DFT results

trigonal Ca2NH (P-3m1, trigonal)
functional: PBE0
computed Eg^dir: 3.459 eV

orthorhombic Ti3VSi8 (C222, orthorhombic)
functional: GGA-PBEsol
volume: 13.5 Å3/atom

AlAs, uniaxially strained by -1.5% along [111]
functional: GGA-PBE
computed Eg^dir: 1.715 eV
expt.: unstrained AlAs (F-43m): smallest direct gap 3.13 eV

cubic Zr3CrN4 (Pm-3m, cubic), at the lattice parameters of HfZr3N4
functional: GGA-PBE
density of states N(E) averaged over approximately EF ± 0.2 eV: 0.316 states/eV per atom
spin polarization P close to the Fermi level: 12.40 %
maximum spin magnetic moment on a single atom: 3.510 μ_B